Simulation summary

| Formula | Case | Method | Remark | Result |
|---|---|---|---|---|
| Si(100)-(2×1) with two Cl atoms per dimer, one at each end | surface Si atom (bonded to 3 Si, and to F of the adsorbate; 3.3 Å below the adsorbate-free surface's top heavy atom) beside reacted ClF3 (split into Cl (on Si) and 3 × F (on Si)), coverage 0.85 × 10¹⁴ cm⁻² | r2SCAN ΔSCF on r2SCAN+rVV10 geometries | other products may be lower | BE(Si 2p3/2) relative to E_vac of the surface prior to adsorption (single-line experimental calibration) 105.94 eV; Si 2p3/2 core-level shift with respect to the substrate line 1.02 eV; Si 2p3/2 initial-state shift vs. the substrate line 0.66 eV; Si 2p3/2 core-level shift from the substrate line (final-state part only) 0.36 eV |
| bare CoSi2(111), ending in a Si-Co-Si trilayer | Si atom (bonded to 2 H, and to Co and Si of the surface) of intact adsorbed SiH2, coverage 0.91 per nm² | PBEsol ΔSCF on r2SCAN+rVV10 geometries | its lab check passed, but had no case like this | EB(Si 2p3/2) (EF = 0, calibrated to one experimental line) 99.38 eV; Si 2p3/2 core-level shift with respect to the substrate line -0.20 eV |
| dried a-SiO2 with strained, exposed Si atoms and 1.4 free OH groups per nm² | surface Si atom (bonded to 3 O, and to Cl of the adsorbate; 1.2 Å below the adsorbate-free surface's top heavy atom) beside reacted AlCl3 (split into AlCl2 (on O) and Cl (on Si)), coverage 0.69 × 10¹⁴ cm⁻² | HSE06 ΔSCF on r2SCAN+rVV10 geometries | its lab check passed, but had no case like this; one small patch, and a learned potential made the glass; the surface is metastable, as it has a lower form; other products may be lower | BE(Si 2p3/2) relative to E_vac of the surface prior to adsorption (single-line experimental calibration) 109.13 eV; Si 2p3/2 core-level shift with respect to the substrate line 0.28 eV |
| pristine NiSi(010) in the Pnma setting with b as the smallest lattice parameter | surface Si atom (bonded to 4 Ni and Si, and to Cl and Mo of the adsorbate; 0.2 Å above the adsorbate-free surface's top heavy atom) beside intact adsorbed MoOCl4, coverage 0.89 × 10¹⁴ cm⁻² | r2SCAN ΔSCF on r2SCAN+rVV10 geometries | its lab check passed, but had no case like this; the thin slab distorts; the surface is metastable, as it has a lower form; at best metastable, as a reacted form is lower | EB(Si 2p3/2) (EF = 0, calibrated to one experimental line) 99.81 eV; Si 2p3/2 core-level shift with respect to the substrate line 0.24 eV; Si 2p3/2 initial-state shift vs. the substrate line 0.21 eV; Si 2p3/2 core-level shift from the substrate line (final-state part only) 0.03 eV |
| pristine β-Si3N4(0001) | surface Si atom (bonded to 3 N, and to C of the adsorbate; 0.2 Å below the adsorbate-free surface's top heavy atom; one of 3 alike) beside reacted InMe3 (split into In (on N) and 3 × CH3 (on Si)), coverage 0.67 × 10¹⁴ cm⁻² | r2SCAN ΔSCF on r2SCAN+rVV10 geometries | its lab check passed, but had no case like this; the surface is metastable, as it has a lower form; other products may be lower | BE(Si 2p3/2) relative to E_vac of the surface prior to adsorption (single-line experimental calibration) 106.89 eV; Si 2p3/2 core-level shift with respect to the substrate line 0.08 eV; Si 2p3/2 initial-state shift vs. the substrate line 0.05 eV; Si 2p3/2 core-level shift from the substrate line (final-state part only) 0.03 eV |